Calculated properties

cubic AlN (space group F-43m), +1.5% [111] uniaxial strain, lateral dimensions fixed by DFT (LDA) → computed electronic band gap 3.19 eV [experimental value: unstrained AlN (zincblende, F-43m): band gap 5.34 eV]
V5Pd (space group Cmmm) by DFT (LDA) → formation energy -0.11 eV atom⁻¹
CrTiSi3C5 (space group P3m1) by PET-OMat-S (machine-learned potential) (remark: without LO-TO splitting) → ω_max(Γ) 796 cm-1
ordered YInSe2.5S0.5 (space group Cm) by HSE06+D3(BJ) → computed direct gap Eg,dir 1.381 eV
ScAgSSe (space group Cm) by DFT-PBEsol → formation energy -1.18 eV atom⁻¹
ReTiMo2Te8 (space group Pmm2) by r2SCAN+rVV10 → magnetic moment 0.06 μB per atom
Cd2MnI5Cl (space group Cm), -1.5% uniaxial strain along [100] by DSH → magnetic moment 0.56 μB per atom
NbZrMo4 (space group F-43m) by DFT-PBEsol → Poisson's ratio (Voigt–Reuss–Hill average) 0.383, vL (polycrystal) 5.695 km s⁻¹, vt (polycrystal) 2.485 km s⁻¹, Debye temperature from elastic wave velocities 323.2 K
CuSiAsSe (space group R3m) by PBEsol+D3 (remark: doubtful: it includes the strain energy of another functional's geometry) → formation energy -0.16 eV atom⁻¹
Cs4TeHI (space group I4mm) by DFT-HSE06 → computed electronic band gap 2.78 eV
Be4IrGa (space group F-43m) by DFT-PBEsol → lowest optical-branch frequency at the BZ center (negative for an imaginary mode) 181.9 cm-1
YNiSiN (space group P4/nmm), on the lattice of LaNiSiN by PBEsol+DMFT → largest paramagnetic-state d-shell local moment at long times 0.076 μB, largest equal-time local magnetic moment of any d shell 0.994 μB, effective mass enhancement 1.164